Calculated properties

Formula & Space group & System & Theory & ΔEf [eV] \\
\hline
MgZn3S4 & P-43m & neutral missing zinc atom (v(Zn)), in the zinc-rich limit & r²SCAN & 4.84 \\
Nb3Si2 & P4/mbm & neutral missing silicon atom (v(Si)), in the silicon-rich limit & r²SCAN & 2.26 \\